First-principles data

Q: What does r2SCAN on HSE06 geometries give for the N vacancy complexed with Ga substituting for Al (V_N–Ga_Al) in wurtzite aluminum nitride (charge -2, spin 1/2, about Cs symmetry, nucleus: Al with 3 N at 1.94 to 1.96 Å, 2.71 Å from the atom with the most spin, mean of 2 alike) (remark: the isotropic part lacks core polarization)?
A: The ²⁷Al isotropic hyperfine coupling constant is 311 MHz and the b(²⁷Al) = (A_∥ − A_iso)/2 is 20.7 MHz.